Calculated properties

1. Ca-Zn-Ag compound Ca3ZnAg2 in P4/mmm, no. 123: BLYP mean atomic volume 26.2 Å³ per atom